| Compound | Space group | Functional | Average electron effective mass [m₀] |
|---|---|---|---|
| monoclinic ordered InSe0.25S0.75 | Cm | HSE06+D3(BJ) | 0.16 |
| MgCd2PbSSe3 | Pm | BEEF-vdW | 0.20 |